Computed values

When the gas-phase dissociative ionization e⁻ + AlCl2(PH3) → AlCl2 + PH3⁺ + 2 e⁻ is calculated with B2GP-PLYP-D3(BJ)//ωB97X-D3(BJ) (remark: not checked against measurements), the thermodynamic energy threshold E_thr at 0 K is 10.24 eV. When a parallel bilayer of SnSe2 in AbC AbC stacking (sites lettered from the bottom, anions in capitals) is calculated with optB86b-vdW (remark: not checked against measurements), the rigid-layer shear (C) mode frequency is 18.9 cm^-1 and the wavenumber of the rigid-layer breathing mode is 26.2 cm^-1. We ran ωB97M-V/SMD//B3LYP-D4 on NH3-assisted hydrolysis of the Si–O bond in the SiO2 cluster model Si(OH)2F-OSiH3 in aqueous solution (microsolvated by 3 extra waters, 1 mol/L etchant, associative route) (remark: this method missed its lab check) and found that its gas-phase electronic energy term in the Gibbs free energy barrier ΔG‡ at 25 °C is -20.4 kJ mol⁻¹, its implicit-solvent correction to the activation free energy at 25 °C is -11.5 kJ mol⁻¹, its contribution of the zero-point energy change to the free energy of activation at 25 °C is 16.9 kJ mol⁻¹, its finite-temperature enthalpy correction to the Gibbs free energy barrier (without ZPVE) at 25 °C is -4.8 kJ mol⁻¹ and its −TΔS‡ at 25 °C is 64.8 kJ mol⁻¹. We ran HSE06 on r2SCAN+rVV10 geometries on a Pca2_1 Hf0.5Zr0.5O2 (101) slab in vacuum (8 cation layers) (polar c axis, layer-by-layer Hf/Zr ordering, OH⁻ and H⁺ adsorbed on the positive and negative faces respectively, each at 1 per 37 Å²) (remark: not checked against measurements; sensitive to the arrangement of H; the k-mesh can miss a band edge) and found that its bulk-based EA of the positively polarized surface is 1.36 eV and its χ (bulk CBM, P⁻ surface) is 1.14 eV. We ran rev-vdW-DF2 on the band of the O-H stretch of OH bonded to Hf (one mode per cell) at the reacting site before the step OH* + aniline → NHPh* + H2O on hydroxylated monoclinic HfO2(-111) slab carrying 2.3 bridging and 2.3 terminal OH groups per square nanometer (cell covering 1.3 square nanometres) (remark: not checked against measurements) and found that its IR intensity per cell with the field normal to the surface is 12 km/mol. When dissociative ionization of gas-phase SnCl2 by electron impact to give SnCl⁺ + Cl + 2e⁻ is calculated with CCSD(T)//ωB97X-D3(BJ) (remark: not checked against measurements), the thermodynamic energy threshold E_thr at 0 K is 11.06 eV. We ran ωB97M-V//ωB97X-D3(BJ) on the C2H3 + Cl⁺ + 2e⁻ channel in the electron ionization of gas-phase C2H3Cl (parent molecule: chloroethylene) and found that its thermodynamic energy threshold E_thr at 0 K is 17.06 eV. We ran r2SCAN with spin–orbit coupling on orthorhombic HfRhSi (space group Pnma) (geometry optimized at the r²SCAN level, axis convention b < a < c) and found that its G/A (ballistic) across (001) is 0.447 ×10¹⁵ S/m², its G/A (ballistic) across (100) is 0.372 ×10¹⁵ S/m², its G/A (ballistic) across (010) is 0.444 ×10¹⁵ S/m², its G/A (ballistic) across (110) is 0.426 ×10¹⁵ S/m², its G/A (ballistic) across (101) is 0.430 ×10¹⁵ S/m² and its G/A (ballistic) across (011) is 0.463 ×10¹⁵ S/m². We ran r2SCAN + Boltzmann transport with a constant mean free path on orthorhombic Ta3B4 (space group Immm) (r²SCAN geometry, a < b < c setting) (remark: not checked against measurements) and found that its three-axis average of the transverse orbital MR at a field-mean free path product of 100 T nm is 1.7 %, its three-axis average of the transverse orbital MR at a field-mean free path product of 1000 T nm is 39 %, its ordinary (orbital) longitudinal magnetoresistance averaged over three axes at a field–mean-free-path product of 100 T nm is 0.92 % and its ordinary (orbital) longitudinal magnetoresistance averaged over three axes at a field–mean-free-path product of 1000 T nm is 17 %. We ran DFT (r2SCAN) on a free-standing 1.27 nm diameter [111] nanowire of Al (space group Fm-3m) (55 atoms per repeat, 300 K, current along the wire) (remark: not checked against measurements) and found that its ballistic electrical conductance for a chemical potential shift of -0.2 eV is 9.34 G₀, its ballistic electrical conductance for a chemical potential shift of -0.1 eV is 10.5 G₀, its ballistic electrical conductance for a chemical potential shift of +0.1 eV is 12.4 G₀ and its ballistic electrical conductance for a chemical potential shift of +0.2 eV is 13.4 G₀. We ran CCSD(T)//ωB97X-D3(BJ) on the reaction Rh(CO)2(g) + e⁻ → Rh(CO)⁺(g) + CO(g) + 2e⁻ (remark: not checked against measurements; a large triples correction) and found that its thermodynamic energy threshold E_thr at 0 K is 9.34 eV. When the gas-phase dissociation AlH2(NMe3) → AlH(NMe3) + H is calculated with CCSD(T)//ωB97X-D3(BJ) (remark: not checked against measurements), the 0 K bond dissociation energy is 2.53 eV. When thermal ALD growth of Rh on the Rh(111) surface by alternating (η5-C5H5)Rh(η4-C4H6) and (CH3)2NNH2 pulses (doses: 10 Pa for 2 s then 100 Pa for 10 s, with 5 s purges) is calculated with a mean-field microkinetic model on optB88-vdW//rev-vdW-DF2 (worse than guessing on published processes) (remark: this model missed its lab check; the precursor already loosens a ligand as it lands; the model has no sink for the precursor's carbon, so any that stays limits growth; no growth of Rh, with solid C favoured; that may be false, as this functional puts deposition too far uphill), the net Rh atom uptake per ALD cycle at 200 °C is 0.00 atoms/nm². We ran r2SCAN+rVV10 on rev-vdW-DF2 geometries on an ordered monolayer of the phosphonic acid C11H25O3P (R-PO(OH)2 → RPO3H* + ½ H2, R = undecyl) on bare Co(0001) (remark: not checked against measurements; a small difference, which magnifies errors) and found that its differential reaction energy per molecule from 3.17 to 3.81 molecules/nm² (negative = favorable) is -3.3 eV and its differential reaction energy per molecule from 3.81 to 4.76 molecules/nm² (negative = favorable) is -2.7 eV. We ran r2SCAN+rVV10 on the reaction Si-C + HF → Si-F + H-C of one molecule with one Si-C bond in amorphous SiOCN with 11% H (modelled as Si40O40N18C10H14) (at one 1.84 Å bond picked for a low transition state, with the attacked Si bonded to 2 O, 1 N and 1 C, and the leaving C to 4 Si at angles of 96°, 103° and 119° to the bond, in the product) (remark: the glass is a bond-switching model) and found that its distance of the departing carbon atom from the attacked silicon atom is 3.16 Å, its Si–F distance (attacked atom to the molecule's F) is 1.58 Å, its separation between the incoming molecule's F and the transferred H is 3.75 Å and its distance between the leaving C and the transferred H is 1.08 Å. We ran DFT (PBEsol) on tetragonal (P42/nmc) HfO2 with Gd on 6.25% of the cation sites and compensating vacancies on 1.56% of the O sites (clamped to the polar phase's (111) plane at -3% biaxial strain, in its own lowest orientation, one quasi-random Hf30Gd2O63 cell) (remark: not checked against measurements; the tetragonal cell is distorted, and is tetragonal only on average) and found that its average high-frequency dielectric constant ε_∞ is 4.92.